Compound	Symmetry	System	Method	Remark	Result
ordered Hf0.5Zr0.5O2	Pc	Y_Hf-F_O, polar orthorhombic phase, Hf and Zr in alternate (001) planes, charge -1, spin 1/2, on the O site with 1 Hf and 2 Zr at a mean 2.11 Å, about C1 symmetry, nucleus: Zr with 7 O at 2.07 to 2.21 Å, 3.31 Å from the atom with the most spin	HSE06	not checked against measurements; this charge is never the stable one	⁹¹Zr nuclear quadrupole coupling constant (NQCC) 12.1 MHz; quadrupole asymmetry parameter 0.63
monoclinic zirconium oxide	-	F_i-Nb_Zr, charge -1, spin 1/2, about C1 symmetry, nucleus: Zr with 7 O at 2.04 to 2.30 Å, 3.8 Å from the atom with the most spin	r2SCAN on HSE06 geometries	not checked against measurements	⁹¹Zr nuclear quadrupole coupling constant (NQCC) -28.3 MHz